- triclinic SbAs3N4O4 (space group P1, no. 1): DFT (LDA) (remark: doubtful: it includes the strain energy of another functional's geometry) energy of mixing from SbNO and AsNO in the Cc structure -0.029 meV/atom
- triclinic SbAsN2O2 (space group P1, no. 1): DFT (LDA) (remark: doubtful: it includes the strain energy of another functional's geometry) energy of mixing from SbNO and AsNO in the Cc structure -8.628 meV/atom